Calculated properties

Task: estimate the r²SCAN+rVV10, against HSE06's band edges result for an interstitial H atom in TaNbV$_2$O$_{10}$ (space group P2$_1$/c, no. 14).
Answer: interstitial hydrogen donor depth E$_C$ − E$_D$ 0.19 eV and deepest defect transition level, from the nearer of the VBM and CBM 0.19 eV

Task: estimate the hybrid DFT (HSE06) result for TlCuS (space group P4/nmm, no. 129).
Answer: computed bandgap energy 0.66 eV

Task: estimate the DFT code (LDA, charged gate) result for H|Ge1Si1|H at −1% strain with 8.5×10¹² holes per cm².
Answer: electric-field-induced band gap shift 51 meV

Q: What does r²SCAN energies of spin-polarised determinants give for the NV⁻ center in 3C-SiC with three Sn atoms at back sites under (+2, +2, −2)% strain?
A: The singlet–triplet splitting E(singlet) − E(triplet) is 0.14 eV.

Task: estimate the VASP (PBEsol with hybrid band edges) result for GaSb grown in a hydrogen ambient (10^−1 bar, 550 °C, anion share 0.75) with Zn at a doping level of 10^19.56 cm⁻³ and given a post-growth anneal at 400 °C (remark: in holes, at the solubility limit).
Answer: log₁₀(doping limit/cm⁻³) 20.27

Task: estimate the DFT (r2SCAN) result for LuZrPd2 (space group Pmmn).
Answer: ΔE$_f$ -0.80 eV atom⁻¹

Q: What does PET-MAD, on structures that it relaxed and DFT didn't give for the (012) surface plane of HfCoP (space group Pnma, no. 62) (remark: on (012), with the saddle 0.43 eV below the gas)?
A: The E$_a$(N$_2$(g) dissociative adsorption, MLIP//MLIP) is 0.00 eV.

Q: What does DFT (r2SCAN) give for Ge: the Ge(001) surface with 1 O, 2 P and 2 H added, structure 0dcc43?
A: The E − E$_{initial}$ is -3.44 eV.

Q: What does hybrid DFT (HSE06) give for rhombohedral perovskite BiAlO$_3$?
A: The computed direct gap E$_g$^dir is 4.11 eV.

Task: estimate the DFT (r2SCAN) result for H at an interstitial site in TbNi₂Si₂ (space group I4/mmm, No. 139) (remark: 4f moments left out).
Answer: single-atom hydrogen binding energy in the host -0.29 eV, relaxation volume of one H interstitial 2.2 Å3 and net cell magnetic moment change ΔM for one added H atom 0.00 μ_B

Q: What does band alignment in G0W0 (on r²SCAN's bands) give for the (0001) surface of CdCl2 (space group P-3m1)?
A: The G0W0 ionization potential is 9.80 eV and the depth of the G0W0 conduction band minimum below the vacuum level at the most stable surface is 3.83 eV.

Q: What does r²SCAN+rVV10 give for La$_4$Bi (space group I4/m, no. 87)?
A: The V/N is 33.4 Å³ per atom.

Q: What does DFT (r2SCAN) give for LiSr$_2$PdH$_5$ (space group Pmmm, no. 47)?
A: The magnetic moment per atom is 0.00 μB per atom.

Task: estimate the DFT (PBE) result for YRh3C (space group Pm-3m).
Answer: density ρ 9.37 g/cm3, formation energy with respect to competing phases -52 meV per atom, crystal binding energy relative to isolated atoms 6.35 eV atom⁻¹ and total DOS at the Fermi energy 0.10 per eV per atom

Task: estimate the DFT (PBEsol) result for BaV2As2 (space group I4/mmm).
Answer: magnetic moment per atom 0.00 μB per atom

Task: estimate the r²SCAN+rVV10 result for LiCu2VSe4 (space group P-42m).
Answer: computed direct gap E$_g$^dir 1.01 eV